Computed values

TaNb$_2$Os$_3$Rh$_6$ in C2/m by optPBE-vdW -> density of states within about 0.4 eV of the Fermi level 0.749 states/eV per atom, energy of mixing from TaOsRh2 and NbOsRh2 in the P4/mmm structure -0.043 meV/atom